[PET-MAD-S 1.6 (machine-learned potential)] Ba3Zn [P4/mmm]: ω_max(Γ) of the simulation cell = 97.40 cm-1
[HSE06 hybrid DFT] CdSSeZn [Cm]: ω_max(Γ) of the simulation cell = 293.7 cm-1, mixing energy relative to Cd2SSe and Zn2SSe in the Cm structure = 9.911 meV atom⁻¹
[PBEsol+D3(BJ)] tricalcium dibismuthide [P-3m1]: ω_max(Γ) of the simulation cell = 184.2 cm-1
[r2SCAN+rVV10] tin(II) selenide [I4/m]: ω_max(Γ) of the simulation cell = 204.4 cm-1
[r2SCAN meta-GGA] half-Heusler lanthanum platinum bismuthide: ω_max(Γ) of the simulation cell = 148.3 cm-1
[PET-OMat-S (machine-learned potential)] C2CaFe2La [Imma]: ω_max(Γ) of the simulation cell = 567.0 cm-1, mixing energy relative to CaFeC and LaFeC in the P4/nmm structure = 6.125 meV atom⁻¹
[r2SCAN meta-GGA] BaCa2Se2S [Imm2]: ω_max(Γ) of the simulation cell = 235.4 cm-1
[DFT (PBEsol)] fcc Y [Fm-3m]: ω_max(Γ) of the simulation cell = 136.8 cm-1, νH = 0.255, polycrystalline P-wave velocity = 3.935 km/s, speed of sound (shear waves, polycrystal) = 2.257 km/s, elastic Debye temperature θD = 238.2 K; vs expt.: Y (hcp, P63/mmc): Poisson's ratio 0.265 (production-grade metal); Y (hexagonal, P63/mmc): Debye temperature 256 K (low-temperature value); Y (α, P63/mmc): longitudinal speed of sound 4280 m/s, transverse speed of sound 2420 m/s, or 2.42 km/s
[r2SCAN meta-GGA] GeLa4O18SiTi4 [Cm]: ω_max(Γ) of the simulation cell = 1028 cm-1
[r2SCAN meta-GGA] titanium(IV) oxide [Fd-3m]: ω_max(Γ) of the simulation cell = 1010 cm-1
[DFT-LDA] CsKCa2Sb2 [P4mm]: ω_max(Γ) of the simulation cell = 229.7 cm-1
[r2SCAN meta-GGA] ClO2PbSb [Cmcm]: ω_max(Γ) of the simulation cell = 578.7 cm-1
[HSE06 hybrid DFT] GePt3Si2TiZr2 [Imm2]: ω_max(Γ) of the simulation cell = 345.1 cm-1, mixing energy relative to Ti3Pt3GeSi2 and Zr3Pt3GeSi2 in the Imm2 structure = 8.911 meV atom⁻¹
[r2SCAN meta-GGA] Cu2MgSSeSiTe2 [Cm]: ω_max(Γ) of the simulation cell = 430.4 cm-1, mixing energy relative to Cu2MgSiSe2Te2 and Cu2MgSiS2Te2 in the Fmm2 structure = -0.835 meV atom⁻¹
[DFT-LDA] Al2BiSb [P-4m2]: ω_max(Γ) of the simulation cell = 336.0 cm-1
[HSE06 hybrid DFT] GeSi4Sn3 [P1]: ω_max(Γ) of the simulation cell = 486.3 cm-1, mixing energy relative to SiGe and SiSn in the C2/c structure = 15.10 meV atom⁻¹
[HSE06 hybrid DFT] zinc silicon diphosphide [Cm]: ω_max(Γ) of the simulation cell = 525.0 cm-1
[HSE06 hybrid DFT] La3MnN [P4/mmm] (remark: doubtful): ω_max(Γ) of the simulation cell = 334.5 cm-1
[PET-MAD-S 1.6 (machine-learned potential)] Si3Sn [Pmm2]: ω_max(Γ) of the simulation cell = 488.8 cm-1
[r2SCAN meta-GGA] GeMg4O8Sn [F-43m]: ω_max(Γ) of the simulation cell = 778.4 cm-1, mixing energy relative to Mg2GeO4 and Mg2SnO4 in the Fd-3m structure = 12.64 meV atom⁻¹
[PET-OMAD-S+D3(BJ) (machine-learned potential)] beryllium monosulfide [P4/nmm]: ω_max(Γ) of the simulation cell = 698.6 cm-1
[r2SCAN meta-GGA] Co2GdIrPt2 [Imma] (remark: doubtful): ω_max(Γ) of the simulation cell = 244.1 cm-1, mixing energy relative to GdIr3Pt2 and GdCo3Pt2 in the P6/mmm structure = 1.740 meV atom⁻¹
[r2SCAN meta-GGA] CsISO2 [Cm]: ω_max(Γ) of the simulation cell = 769.9 cm-1, mixing energy relative to CsIO3 and CsIS3 in the R3m structure = 70.88 meV atom⁻¹
[r2SCAN meta-GGA] barium platinate [C2/m]: ω_max(Γ) of the simulation cell = 611.9 cm-1
[SevenNet-l3i5 (machine-learned potential)] FeIn2 [Fmmm], at the lattice parameters of FeSn2: ω_max(Γ) of the simulation cell = 207.7 cm-1
[PET-MAD-S 1.6 (machine-learned potential)] WS3 [P4/nmm] (remark: doubtful: it relaxed to a cell whose proportions differ from the given one's by over 8%): ω_max(Γ) of the simulation cell = 537.6 cm-1
[DFT (PBEsol)] Ba2O3Pd [Immm]: ω_max(Γ) of the simulation cell = 622.3 cm-1
[optB88-vdW] As3Ga2In2Sb [Cmm2]: ω_max(Γ) of the simulation cell = 217.5 cm-1
[DFT (PBEsol)] Mg3S2SeTe2Zn2 [Cm]: ω_max(Γ) of the simulation cell = 350.9 cm-1, mixing energy relative to Zn5S2SeTe2 and Mg5S2SeTe2 in the Cm structure = 40.66 meV atom⁻¹
[MACE-MPA-0 (machine-learned potential)] BaO18Sr5Zr6 [P-6m2]: ω_max(Γ) of the simulation cell = 837.6 cm-1
[MACE-MPA-0 (machine-learned potential)] HfP2ScTi2 [P4mm]: ω_max(Γ) of the simulation cell = 345.8 cm-1, mixing energy relative to ScTiP and HfTiP in the P4/nmm structure = 5.268 meV atom⁻¹
[DFT-LDA] Ge3S8Si [I-42m]: ω_max(Γ) of the simulation cell = 585.9 cm-1, mixing energy relative to GeS2 and SiS2 in the P42/nmc structure = -0.142 meV atom⁻¹